According to AM05, a substitutional In impurity at the Ge site (site 5 of 5) in GeC [Cm] (site fraction 1/15) (remark: doubtful: it includes the strain energy of another functional's geometry) has a substitution energy of 2.34 eV. At the rVV10 level, a substitutional Re impurity at the Mo site (site 1 of 3) in ordered W0.25Mo0.75STe [P3m1] (site fraction 1/9) shows a substitution energy of 1.46 eV. According to SevenNet-0 (machine-learned potential), a substitutional Si impurity at the Bi site (site 3 of 4) in ordered BiI0.75Br0.25 [Cm] (site fraction 1/12) (remark: doubtful: it includes the strain energy of another functional's geometry) has a substitution energy of 1.30 eV. At the PBEsol level, Se substituting for Sb (site 4 of 6) in InGaAlSb3 [Pmm2] (1 in 12) shows a substitution energy of -0.19 eV. At the MACE-MPA-0+D3(BJ) (machine-learned potential) level, a substitutional N impurity at the O site in LiCuAg6O4 [C2] (site fraction 1/8) shows a substitution energy of 2.77 eV. According to MACE-MPA-0+D3(BJ) (machine-learned potential), a substitutional In impurity at the Sb site (site 3 of 3) in BiSbTe2 [P3m1] (site fraction 1/9) has a substitution energy of 0.20 eV. At the PBEsol level, a substitutional Mo impurity at the Zr site in Co2ZrSi2 [I4/mmm] (site fraction 1/5) shows a substitution energy of 2.70 eV. According to r²SCAN, a substitutional Ag impurity at the Ca site in insoluble anhydrite (CaSO4) (site fraction 1/8) has a substitution energy of 8.80 eV. According to PBEsol, a substitutional Nb impurity at the Ti site (site 2 of 2) in Ti2HfCN2 [Imm2] (site fraction 1/10) has a substitution energy of 1.07 eV. According to PBEsol, a substitutional Te impurity at the I site (2-fold site) in TlAg2I3 [Cmcm] (site fraction 1/12) has a substitution energy of 1.62 eV. At the PBE level, a substitutional Nb impurity at the Ge site in ordered Ge0.25Si0.75O2 [Cmmm] (site fraction 1/4) shows a substitution energy of -1.15 eV. At the PBE level, a substitutional Ge impurity at the As site in a sheet of BAs (site fraction 1/16) (remark: doubtful: it includes the strain energy of another functional's geometry) shows a substitution energy of 1.00 eV. According to SevenNet-0 (machine-learned potential), Ga substituting for Cd in KCdSb [P4/nmm] (1 in 8) has a substitution energy of 0.17 eV. At the r²SCAN level, Ta substituting for Hf (site 1 of 2) in Hf4WC5 [R-3m] (1 in 12) (remark: doubtful: it includes the strain energy of another functional's geometry) shows a substitution energy of 0.75 eV. According to PET-OMAD-S (machine-learned potential), Pb substituting for Ca in BaCaTi2O6 [Pmm2] (1 in 4) has a substitution energy of 4.13 eV. According to r²SCAN+SOC, Cd substituting for Zn in NiZnAl4 [I422] (1 in 4) (remark: doubtful: it includes the strain energy of another functional's geometry) has a substitution energy of 1.46 eV.